Simulation summary

Formula	Space group	Case	Functional	Remark	Result
tetragonal BaTiO3	P4mm, no. 99	As_Ba	r2SCAN with HSE06 band edges	the perfect host is probably unstable at 0 K; the host's gap is unsure	double donor level (2+/+) above E_v 0.62 eV; double donor level (2+/+) below E_c 2.69 eV
reaction of the F⁻ anion with Si(OH)3–NHBH2 (model compound for SiBN) that cleaves the Si–N linkage in water	-	3 additional explicit water molecules, 1 M etchant, associative mechanism	PBE0-D3(BJ)/SMD//B3LYP-D4	this method missed its lab check; ωB97M-V's Si-N barriers are far below those from measured etch rates	Gibbs free energy barrier at 25 °C (largest rise from the reactants or any preceding minimum) 92.5 kJ/mol; log₁₀(k_TST/s⁻¹) per bond (25 °C, [etchant] = 1 M) -3.4
(001)-oriented silicon with a chemisorbed hydrogen adlayer (2×1 reconstruction)	-	reaction GeH3SiH3(g) + H* → GeH3* + SiH4(g) (exchange with a surface group; the molecule's Ge atom gives one of its own H atoms to the leaving group, and takes the surface's) at a surface Ge atom next to Ge, computational cell spanning 2.36 nm^2	transition-state theory on HSE06-D3(BJ)//r2SCAN+rVV10	not checked against measurements	log10 of the pseudo-first-order rate constant (s⁻¹) for reaction of a free site with the gas at 1 Torr and 400 °C -6.4; log10 of the pseudo-first-order rate constant (s⁻¹) for reaction of a free site with the gas at 1 Torr and 600 °C -4.2; log10 of the pseudo-first-order rate constant (s⁻¹) for reaction of a free site with the gas at 1 Torr and 800 °C -2.8; log10 of the pseudo-first-order rate constant (s⁻¹) for reaction of a free site with the gas at 1 Torr and 1000 °C -1.8; log10 k for the surface reaction of the adsorbed reactant (k in s⁻¹, 400 °C) 1.1; log10 k for the surface reaction of the adsorbed reactant (k in s⁻¹, 600 °C) 4.0
gallium arsenide GaAs	-	-	PBEsol	-	diagonal element of the isotropic on-site force-constant matrix of As 10.9 eV/Å²
α-cristobalite SiO2(101) with 4.9 single silanols per nm²	-	reaction O-Hf(C5H5)(OH)2* + H2O → O-Hf(OH)3* + CpH (co-reactant's ligand exchange; following O-H* + HfCp(NMe2)3 → O-Hf(C5H5)(NMe2)2* + HNMe2 and then O-Hf(C5H5)(NMe2)2* + H2O → O-Hf(C5H5)(NMe2)(OH)* + HNMe2 and then O-Hf(C5H5)(NMe2)(OH)* + H2O → O-Hf(C5H5)(OH)2* + HNMe2; the grafted Hf is bonded to one O of the surface), 1.63 nm² cell	rev-vdW-DF2//r2SCAN+rVV10	r2SCAN+rVV10 missed its lab check on barriers; a higher saddle may lie on the way	activation barrier relative to the adsorbed state 1.24 eV; TS energy vs. separated reactants 0.53 eV; reverse barrier from the adsorbed products 0.59 eV
amorphous In-Zn mixed oxide with a molar In-to-Zn ratio of 1:3	-	Zn atom (neighbours O at 1.85, 1.90 and 1.91 Å; nearest metal Zn at 3.04 Å; 2.46 Å from the defect) at an O vacancy (charge +2; the missing O was bonded to 2 In and 2 Zn; nearest metals In at 2.2 Å, Zn at 2.5 Å, Zn at 2.5 Å, In at 2.7 Å and In at 3.2 Å)	LAK ΔSCF on r2SCAN geometries	not checked against measurements; a learned potential made the glass; without the cell's charged background, about 0.2 eV higher per unit of positive charge	Zn 2p core-level binding energy shift relative to the Zn average in the defect-free film 0.60 eV
amorphous In-Ga-Zn oxide (In:Ga:Zn = 3:1:2)	-	Zn atom (bonded to 4 O; 2.89 Å from the defect) at interstitial H (charge -1; as a hydroxyl; nearest metals Zn at 2.4 Å, Zn at 2.4 Å, Zn at 2.6 Å, In at 2.6 Å and In at 2.7 Å)	r2SCAN	not checked against measurements; a learned potential made the glass; it may ionize in a larger cell; metals trap two of the electrons, and in HSE06 such forms are almost never as stable as charge +1; without the cell's charged background, about 0.2 eV higher per unit of positive charge; with the core hole its sign may differ	initial-state Zn 1s core-level binding energy shift relative to the Zn average in the defect-free film 0.74 eV; Zn 1s binding energy shift in the initial-state approximation, relative to the same atom without the defect 0.07 eV
solid Ti(C5H5)2(OMe)Cl	-	crystal type: molecular, space group: Pbca, formula units per cell: 8	PBE0-D4//rev-vdW-DF2	the same calculation in rev-vdW-DF2 missed its lab check on differences between like compounds	ΔE_sub (static, no vibrations) 101.0 kJ/mol; molar enthalpy of sublimation at T = 298 K, taken as the electronic sublimation energy minus 2RT 96.0 kJ/mol; static sublimation energy (D4 dispersion term only) 92.2 kJ/mol